With r²SCANh, we obtain for Y27SiN26 (Fm-3m) a formation energy of -1.8 eV/atom.
Calculations on MgCrO4 (C2/m) with r2SCAN yield a formation energy of -2.3 eV/atom. As measured, MgCrO4 (phase not stated) has a formation enthalpy of -318.3 kcal/mol.